Simulation summary

* tetragonal titanium niobium oxide (TiNbO4) (#113), (100) slab, thickness t = 9.5 Å: r²SCAN (remark: doubtful: it includes the strain energy of another functional's geometry) surface formation energy 0.9 J m-2